A substitutional vanadium impurity at the Ti site in titanium tungsten germanide (Ti2WGe2) (space group #127) (1 of 12 replaced) was studied in SG4, where its density of states within about 0.4 eV of the Fermi level equals 0.504 states/eV per atom. Within DFT-HSE06, La5Sn3Cl (space group P63/mcm) is found to have a density of states within about 0.4 eV of the Fermi level of 0.622 states/eV per atom. A neutral Rh-site vacancy in intermetallic TaIrRh (space group #194) (supercell size: 36 atoms) was studied in DFT-r2SCAN, where its density of states within about 0.4 eV of the Fermi level equals 0.558 states/eV per atom. A substitutional Rh impurity at the Pt site in platinum silver fluoride (PtAgF4) (space group #69) (1 of 4 replaced) was studied in HISS (remark: doubtful: it relaxed to a cell whose proportions differ from the given one's by over 8%), where its density of states within about 0.4 eV of the Fermi level equals 0.000 states/eV per atom, its net spin moment of the cell equals 3 μB and its largest spin moment on one atom equals 1.433 μB. Within DFT-PBEsol, silver chromium tin selenide (AgCrSnSe4) (space group #74) is found to have a density of states within about 0.4 eV of the Fermi level of 0.308 states/eV per atom, a spin polarisation near the Fermi level of 21.42 % and a largest spin moment on one atom of 2.641 μB. Se2 Ta1 Te2 W1 (space group #156) was studied in DFT-r2SCAN, where its density of states within about 0.4 eV of the Fermi level equals 0.391 states/eV per atom. Within BEEF-vdW, a substitutional Ti impurity at the Sc site (next to 4 Ni, 1 Pd and 3 Zn) in intermetallic Sc4PdNi2Zn (space group #166) (1 of 16 replaced) is found to have a density of states within about 0.4 eV of the Fermi level of 0.806 states/eV per atom. tantalum titanium vanadium carbide (Ta3TiVC5) (space group #160) was studied in DFT-HSE06, where its density of states within about 0.4 eV of the Fermi level equals 0.271 states/eV per atom. Within DFT-PBEsol, a substitutional Co impurity at the Ru site (14-fold site) in intermetallic Ru3AuAl4 (space group #47) (1 of 12 replaced) is found to have a density of states within about 0.4 eV of the Fermi level of 0.253 states/eV per atom. Within DFT-PBEsol, a substitutional Rh impurity at the Ag site in L12 Pt3Ag (1 of 8 replaced) is found to have a density of states within about 0.4 eV of the Fermi level of 1.006 states/eV per atom. Within mBEEF, Ta2GaC MAX phase (space group P63/mmc) is found to have a density of states within about 0.4 eV of the Fermi level of 0.349 states/eV per atom. Within DFT-PBEsol, a substitutional Hf impurity at the vanadium site in intermetallic Ta5VSn2 (space group #115) (1 of 4 replaced) is found to have a density of states within about 0.4 eV of the Fermi level of 1.052 states/eV per atom. Within OFR2, a neutral O-site vacancy in scandium gold oxide (Sc3AuO) (space group #140) (supercell size: 30 atoms) is found to have a density of states within about 0.4 eV of the Fermi level of 0.469 states/eV per atom. A neutral Ru-site vacancy (next to 6 Ru and 8 Ti) in intermetallic ScTi2Ru3 (space group #123) (supercell size: 54 atoms) was studied in DFT-PBEsol, where its density of states within about 0.4 eV of the Fermi level equals 0.434 states/eV per atom. Within DFT-r2SCAN, a substitutional Cd impurity at the Zn site in antiperovskite Co3ZnC (x_Cd = 25%) is found to have a density of states within about 0.4 eV of the Fermi level of 0.821 states/eV per atom, a spin polarisation near the Fermi level of -62.66 %, a net spin moment of the cell of 15.51 μB and a largest spin moment on one atom of 1.309 μB. Within DFT-r2SCAN, Cd substituting for Mg in Mg2TaPd9 (space group P4/mmm) (1 in 8) is found to have a density of states within about 0.4 eV of the Fermi level of 0.651 states/eV per atom. A neutral C-site vacancy in C1 Ge5 Si2 (space group #8) (supercell size: 32 atoms) was studied in DFT-PBEsol, where its density of states within about 0.4 eV of the Fermi level equals 0.169 states/eV per atom. Within DFT-PBEsol, a substitutional Y impurity at the K site (site 1 of 2) in potassium tantalum lead oxide (K3Ta2PbO9) (space group #164) (1 of 6 replaced) is found to have a density of states within about 0.4 eV of the Fermi level of 0.000 states/eV per atom. Within HISS, a substitutional Ge impurity at the Sn site in intermetallic AgGaSn2 (space group #123) (x_Ge = 12.5%) (remark: doubtful) is found to have a density of states within about 0.4 eV of the Fermi level of 0.292 states/eV per atom. Within HSE12, intermetallic Mg5Pt20Zn13Sn2 (space group #12) (intermediate pair) is found to have a density of states within about 0.4 eV of the Fermi level of 0.171 states/eV per atom. A substitutional Ga impurity at the Sn site in intermetallic ScPt2Sn (space group #194) (1 of 8 replaced) was studied in DFT-HSE06, where its density of states within about 0.4 eV of the Fermi level equals 0.351 states/eV per atom. A neutral Cu antisite on the Sn site in intermetallic PdCuSn4 (space group #69) (supercell size: 24 atoms) was studied in HISS, where its density of states within about 0.4 eV of the Fermi level equals 0.329 states/eV per atom. intermetallic Ir2AuZn3 (space group #10) was studied in HISS, where its density of states within about 0.4 eV of the Fermi level equals 0.148 states/eV per atom. Within r2SCAN+SOC, a substitutional Pb impurity at the Ru site in intermetallic Ru2Al3 (space group #139) (1 of 18 replaced) is found to have a density of states within about 0.4 eV of the Fermi level of 0.223 states/eV per atom.